When the Mössbauer signal from 193Ir nuclei in Sc3IrGa5 [P-62m] is calculated with r²SCAN, the quadrupole splitting (Ir) is -0.64 mm/s, the field gradient Vzz (Ir) is -4.12 ×10²¹ V/m² and the field gradient's asymmetry (Ir) is 0.00. We ran r²SCAN on Y5AlSi2 [I4/mcm] and found that its plasma frequency is 1.59 eV, its rms Fermi velocity is 2.23 ×10⁵ m/s, its resistivity times mean free path is 47.8 ×10⁻¹⁶ Ω m², its lowest plasma frequency is 1.27 eV, its highest plasma frequency is 1.72 eV and its resistivity times mean free path along best axis is 41.8 ×10⁻¹⁶ Ω m². When LiNiBr4 [P21/c] is calculated with r²SCAN, the Curie Weiss temperature is 4.1 K. When CsCeAuSe3 [Cmcm] is calculated with r²SCAN+rVV10, the quadrupole coupling size (Au) is 123 MHz and the highest NQR line (Au) is 61.7 MHz. When holes in Cs2TeOF4 [Cmcm] is calculated with HSE06+SOC (remark: The holes are so heavy that they may hop rather than move in bands, which the calculation assumes), the Seebeck coefficient at 900 K (doping 1e+18 per cm³) is 874 μV/K, the Seebeck coefficient at 900 K (doping 1e+19 per cm³) is 676 μV/K, the Seebeck coefficient at 900 K (doping 1e+20 per cm³) is 477 μV/K and the Seebeck coefficient at 900 K (doping 1e+21 per cm³) is 278 μV/K. We ran r²SCAN+rVV10 with HSE06 band edges on the BiClTe/GaSe vdW heterojunction (remark: this method failed a lab check: barrier for holes) and found that its hole barrier from the lower sheet into the upper is -0.469 eV. We ran r²SCAN+SOC on CsRb2CrH6 [Fm-3m] and found that its orbital moments (spins along [1 2 −1], Cr) is -0.016 μB and its orbital moments (spins along [101], Cr) is -0.016 μB. When holes in lanthanum oxynitrate (LaO(NO3)) [Pcca] is calculated with HSE06+SOC, the Seebeck coefficient at 600 K (doping 1e+18 per cm³) is 826 μV/K, the Seebeck coefficient at 600 K (doping 1e+19 per cm³) is 628 μV/K, the Seebeck coefficient at 600 K (doping 1e+20 per cm³) is 429 μV/K and the Seebeck coefficient at 600 K (doping 1e+21 per cm³) is 229 μV/K. When LaCeTi2O6 [Pmn21] is calculated with r²SCAN+U shifted to the HSE06 gap, the birefringence at 589 nm is 0.324. We ran r²SCAN+SOC on LiFe6Ge4 [R-3m] and found that its orbital moments (spins along c, Fe) is 0.058 μB and its orbital moments (spins along a, Fe) is 0.054 μB. We ran r²SCAN with HSE06 band edges on a Si-for-Al substitution (Si_Al) in delafossite silver aluminum oxide [R-3m] (μ_i fixed by the host's decomposition phases) (remark: further charges may be stable) and found that its formation energy with Fermi level at valence band top (charge +1) is -0.28 eV. When BaIrAl4 [Pmma] is calculated with r²SCAN, the quadrupole coupling size (Ir) is 217 MHz and the highest NQR line (Ir) is 119 MHz. We ran r²SCAN+rVV10 on a random alloy of V1.25Mn0.75O5 [Pmmn] and found that its net spin moment is 0.00 μB/atom and its volume above Vegard's law is 0.1 %. When Ag6SbAsS6 [R3] is calculated with r²SCAN, the rms displacement at 298 K (Ag, c) is 0.243 Å, the rms displacement at 298 K (Ag, perpendicular to c) is 0.241 Å, the rms displacement at 298 K (Sb, c) is 0.142 Å, the rms displacement at 298 K (Sb, perpendicular to c) is 0.143 Å, the rms displacement at 298 K (As, c) is 0.135 Å and the rms displacement at 298 K (As, perpendicular to c) is 0.142 Å. We ran r²SCAN on Ba2Au4In2Ga [I4/mmm] and found that its field gradient Vzz (Au) is -27.9 ×10²¹ V/m² and its field gradient's asymmetry (Au) is 0.28. We ran r²SCAN on the 193Ir Mössbauer spectrum of Fe2IrGa [P4/mmm] and found that its quadrupole splitting (Ir) is -3.86 mm/s, its field gradient Vzz (Ir) is -25.1 ×10²¹ V/m² and its field gradient's asymmetry (Ir) is 0.00.